Simulation summary

Within DFT (r2SCAN), a (0 1 0) slab of Bi₄FeS₇ [#12] (terminated by Bi₄FeS₇ over Bi₄FeS₇) is found to have a surface energy of 0.39 J/m2.
Within DFT (r2SCAN), a (0001) slab of rhombohedral Cr₂Se₃ (terminated by a half-occupied layer of Cr over 3 Se) is found to have a surface energy of 0.62 J/m2.
Within DFT (r2SCAN), a (1 1 0) slab of Pt₅Ga₃ [#65] (terminated by a half-occupied layer of Pt over Ga) is found to have a surface energy of 1.46 J/m2.
Within r2SCAN+rVV10, the (100) surface of CH5B9Br5Cs [P4/nmm] (ending in H over 2 Br and B) is found to have a surface energy of 0.14 J/m2.
A (1 0 0) slab of U(P₂S₆)₂ [#88] (terminated by PS over S) was studied in r2SCAN+rVV10, where its surface energy equals 0.24 J/m2.
Within r2SCAN+rVV10, a (0 1 1) slab of Sc₂Te₃ [#71] (terminated by Te over Sc, Te and Sc) is found to have a surface energy of 0.41 J/m2.
Within DFT (r2SCAN), the (110) surface of AgSiTeO6 [C2/c] (ending in Si over 2 O (out of TeO2), O, O, Te (out of TeO2) and Ag2O4) is found to have a surface energy of 1.20 J/m2.
Within DFT (r2SCAN), a (1 1 0) slab of Ag₃BiCd₂O₆ [#12] (terminated by a half-occupied layer of Ag over O) is found to have a surface energy of 0.83 J/m2.